compound; symmetry; case; method; remark; result
monoclinic ordered Sn0.25Ge0.25Si0.5O2; Pm; -; DFT (PBEsol); -; bulk elastic modulus 246 GPa
orthorhombic intermetallic Fe3CoPt3Ni5; Pmmm; +0.75% shear strain between [001] and [100]; DFT (PBE); -; "D(E) averaged from about 0.4 eV below to about 0.4 eV above E_F 0.827 states/eV per atom; spin polarisation near the Fermi level -52.10 %; largest atomic spin magnetic moment 3.051 Bohr magnetons"
hexagonal intermetallic NiPd; P-6m2; -; PBE+D2; doubtful; average Fermi velocity 1.987 10⁵ m/s
tetragonal Ca2WTeO8; I-4; -; LAK; -; calculated band gap E_g 3.80 eV